Computed values

titanium dioxide (TiO₂) [#154]; HSE03; theoretical electronic band gap 4.66 eV [experimental value: TiO2 (phase not stated): band gap 3.0 eV (bulk)]
sodium hexafluoroaluminate (Na₃AlF₆) [#225]; HSEsol; theoretical electronic band gap 8.30 eV